Formula  Symmetry  Case  Method  Total energy per atom referenced to zero strain [meV/atom]  Average in-plane stress (tensile positive) [GPa]
rutile WO2  P42/mnm  -2.4% biaxial strain in the (001) plane  PBEsol  28.34  -16.89